Simulation summary

According to LAK on r2SCAN geometries, an O atom (bonded to 3 In; 2.15 Å from the defect) at interstitial H (charge +1; as a hydroxyl; nearest metals Zn at 2.5 Å, Zn at 2.6 Å, Zn at 2.6 Å, In at 2.7 Å and In at 3.2 Å) in amorphous InGaZnO4 of low density (5.24 g/cm³) (remark: such values missed their lab check; a learned potential made the glass; includes a lasting rearrangement of the glass) has an oxygen-17 quadrupolar coupling C_Q of 3.37 MHz.